First-principles data

We ran r2SCAN+rVV10 on Ba2Sn3Bi4 [P-1] and found that its calculated band gap Eg is 0.00 eV.

We ran r2SCAN+rVV10 on C₁₂H₈MnN₁₀ [P1̄] and found that its H 1s electron count per atom (filled states) is 0.6 and its occupied H 1s band centre relative to the VBM is -7.14 eV.

We ran r²SCAN on Ba3Nb2O2(PO4)4 [P-1] and found that its shear modulus is 24.8 GPa, its Young's modulus is 64.6 GPa, its Poisson coefficient is 0.30, its theoretical density is 4.08 g/cm3, its bulk modulus is 51.3 GPa and its AU is 1.9.

When Y₅ZnS₄ [I4/m] is calculated with r²SCAN, the shortest Y–S distance is 2.77 angstrom and the shortest Y–Zn distance is 2.80 angstrom.

We ran r²SCAN on Zr2NbPt [P4/mmm] and found that its free-carrier plasma energy without interband screening is 5.46 eV, its lowest unscreened intraband plasma energy over electric-field directions is 4.87 eV, its position of the lowest plasmon resonance is 11.55 eV, its −ε1/ε2 at 633 nm is 0.43, its solar absorptance of an opaque sample is 32 % and its daylight transmittance of a 10 nm film is 19 %.

We ran r²SCAN on LaMg₁₁Ag [C2/m] and found that its free-carrier plasma energy without interband screening is 3.98 eV, its lowest unscreened intraband plasma energy over electric-field directions is 3.24 eV, its position of the lowest plasmon resonance is 10.51 eV, its −ε1/ε2 at 633 nm is 1.1, its solar absorptance of an opaque sample is 25 % and its daylight transmittance of a 10 nm film is 23 %.

We ran HSE06 on LiTiF₅ [Immm] and found that its calculated band gap Eg is 6.11 eV.

We ran r²SCAN on bonattite (CuSO₄·3H₂O) and found that its magnetic moment per atom is 0.07 μB/atom.

When K₂TlTiBr₆ [P1̄] is calculated with r2SCAN+U+rVV10, the Ti-site μ_spin magnitude (incl. SOC) is 0.89 μB and the net spin moment μS from a spin-orbit calculation is 1.00 μB per formula unit.

We ran r²SCAN on YGa5Al [P4/mmm] and found that its imaginary part of the interband dielectric function at 0.5 eV is 108, its imaginary part of the interband dielectric function at 0.75 eV is 62, its imaginary part of the interband dielectric function at 1 eV is 49, its imaginary part of the interband dielectric function at 1.25 eV is 45, its imaginary part of the interband dielectric function at 1.5 eV is 35 and its imaginary part of the interband dielectric function at 2 eV is 21.

When KLi₄NbO₅ [P1̄] is calculated with r²SCAN, the bulk modulus B is 76 GPa.

When Ti₅TaCo₄ [P4/mmm] is calculated with r²SCAN, the free-carrier plasma energy without interband screening is 3.71 eV, the lowest unscreened intraband plasma energy over electric-field directions is 2.77 eV, the position of the lowest plasmon resonance is 16.75 eV, the solar absorptance of an opaque sample is 45 %, the daylight transmittance of a 10 nm film is 21 % and the spectral width of the indefinite-permittivity range is 0.00 eV.